Calculated properties

Compound	Symmetry	Functional	Result
BaCu2Zn2	C2/c	r²SCAN	plasma frequency 3.56 eV; r.m.s. Fermi speed 4.59 ×10⁵ m/s; figure of merit ρ0λ 19.1 ×10⁻¹⁶ Ω m²; smallest intraband plasma frequency 3.44 eV; largest principal plasma frequency 3.74 eV; ρλ along the most favorable axis 17.7 ×10⁻¹⁶ Ω m²
Sr₈Ga₂Ge	C2/m	r²SCAN	elastic modulus c11 30.3 GPa; elastic modulus c12 14.1 GPa; elastic modulus c13 10.9 GPa; elastic modulus c22 43.0 GPa; elastic modulus c23 14.0 GPa; elastic modulus c33 38.3 GPa
BaH₂I	Fmmm	r2SCAN+rVV10	barium electric field gradient (Vzz) 7.34 ×10²¹ V/m²; barium electric field gradient (EFG) asymmetry parameter 0.01; magnitude of CQ(Ba) 41.9 MHz; highest nuclear quadrupole resonance frequency of barium 20.9 MHz; iodine electric field gradient (Vzz) -5.12 ×10²¹ V/m²; iodine electric field gradient (EFG) asymmetry parameter 0.20
YV₂Pd₉	P4/mmm	r²SCAN	max. atomic-sphere spin moment ms 1.74 μB